First-principles data

With r²SCAN, we obtain for LaCoC$_{2}$ in P4/nmm a reflectance at 589 nm of 53.14 %, a refractive index at 589 nm of 2.827, an extinction coefficient at 589 nm of 3.080, a refractive index at 193 nm of 1.974 and an extinction coefficient at 193 nm of 1.551.

With revTPSS, we obtain for GeSnTe2 in P4/mmm a reflectance at 589 nm of 73.08 %, a refractive index at 589 nm of 3.520, an extinction coefficient at 589 nm of 5.646, a refractive index at 193 nm of 1.397 and an extinction coefficient at 193 nm of 2.253.